## KLiPbCl6 (R3)
r2SCAN+rVV10 results
remark: the crystal is unstable
decomposition energy per Cl2 released: -1.12 eV per molecule

## vacancy-ordered double perovskite K2PdCl6 (Fm-3m)
r2SCAN+rVV10 results
decomposition energy per Cl2 released: 1.57 eV per molecule
mass loss as Cl2 in the first decomposition step: 17.8 %

## double perovskite cesium sodium iron chloride
r2SCAN+rVV10 results
decomposition energy per Cl2 released: 3.32 eV per molecule
mass loss as Cl2 in the first decomposition step: 6.4 %